{"formula": "Ti6NbMo2Ni3", "sg": "Cmmm", "xc": "HSE06", "formation energy [eV/atom]": -0.18}
{"formula": "cubic NbMn4Mg", "sg": "F-43m", "xc": "LDA", "remark": "doubtful", "formation energy [eV/atom]": -0.05}
{"formula": "tetragonal ZrTaAg", "sg": "P4/nmm", "xc": "TM", "formation energy [eV/atom]": -0.04}
{"formula": "ZrTiSi4", "sg": "C2/m", "xc": "PET-OMAD-S (machine-learned potential)", "formation energy [eV/atom]": -0.47}
{"formula": "orthorhombic BaScCuTe3", "sg": "Cmcm", "xc": "r2SCAN+SOC", "remark": "doubtful: it includes the strain energy of another functional's geometry", "formation energy [eV/atom]": -1.36}
{"formula": "cubic MgS", "sg": "F-43m", "xc": "r2SCAN+rVV10", "formation energy [eV/atom]": -1.69, "measured": "MgS (Fm-3m): formation enthalpy -351.6 kJ/mol (298 K)"}
{"formula": "trigonal ordered Ga0.75Al0.25As", "sg": "P3m1", "xc": "r2SCAN", "formation energy [eV/atom]": -0.49}
{"formula": "tetragonal Mo7Ir", "sg": "I4/mmm", "xc": "HSE06", "formation energy [eV/atom]": 0.08}
{"formula": "MgCdSe2", "sg": "Pmmn", "xc": "r2SCAN", "formation energy [eV/atom]": -1.04}
{"formula": "orthorhombic NaLiCa2AsP", "sg": "Pmm2", "case": "superlattice period 1 + 1", "xc": "r2SCAN", "formation energy [eV/atom]": -1.07}
{"formula": "orthorhombic ordered TiSi0.5Ge0.5", "sg": "Cmmm", "xc": "OFR2", "formation energy [eV/atom]": -0.49}
{"formula": "VMo2NbC4", "sg": "Cmmm", "xc": "PET-MAD-S 1.6 (machine-learned potential)", "formation energy [eV/atom]": -0.26}
{"formula": "trigonal Cd6SSe2Te3", "sg": "P3m1", "xc": "PET-OMAD-S (machine-learned potential)", "formation energy [eV/atom]": -0.45}
{"formula": "tetragonal LaCoAl6", "sg": "P4/mmm", "xc": "r2SCAN", "formation energy [eV/atom]": -0.39}
{"formula": "CoBiTe", "sg": "Pmn21", "xc": "r2SCAN+rVV10", "formation energy [eV/atom]": -0.08}
{"formula": "hexagonal LiZr3", "sg": "P63/mmc", "xc": "SG4", "formation energy [eV/atom]": 0.25}
{"formula": "orthorhombic CrFePt2Pd2Cu2", "sg": "C222", "xc": "PET-OMat-S (machine-learned potential)", "remark": "not the ground state", "formation energy [eV/atom]": -0.16}
{"formula": "trigonal ordered WS0.25Te1.75", "sg": "P3m1", "xc": "rVV10", "formation energy [eV/atom]": -0.06}
{"formula": "trigonal Ti3MoC2As2", "sg": "P3m1", "xc": "RPA@r2SCAN", "formation energy [eV/atom]": -0.80}
{"formula": "tetragonal MgLa4Ga", "sg": "P4/mmm", "xc": "HSE06", "remark": "doubtful: it includes the strain energy of another functional's geometry", "formation energy [eV/atom]": -0.24}
{"formula": "RbLi2F3", "sg": "Immm", "xc": "PET-MAD-S 1.6 (machine-learned potential)", "formation energy [eV/atom]": -3.08}
{"formula": "cubic ordered Ta0.5Nb0.5Al2", "sg": "F-43m", "xc": "PBEsol", "formation energy [eV/atom]": -0.21}
{"formula": "orthorhombic Pt5Ag3", "sg": "Cmmm", "xc": "PBEsol", "formation energy [eV/atom]": 0.04}
{"formula": "monoclinic Mg2CdHgZnS5", "sg": "Cm", "xc": "r2SCAN+D3(BJ)-ATM", "remark": "doubtful: it includes the strain energy of another functional's geometry", "formation energy [eV/atom]": -1.10}